Mg2SSe [No. 115], +2% (001) biaxial strain by DFT-HSE06 → calculated minimum direct energy gap 3.821 eV
AgAlSSe [No. 160] by DFT-PBE → volume per atom 24.1 A^3/atom
Cr2CoGa [Fm-3m], at 3 GPa by DFT-PBE → net magnetization 1.46 μ_B/atom
NbTaSi2 [Amm2] by DFT-PBE → N(E) within ~0.2 eV of E_F 0.387 states/eV per atom, mean Fermi velocity ⟨v_F⟩ 6.794 10⁵ m/s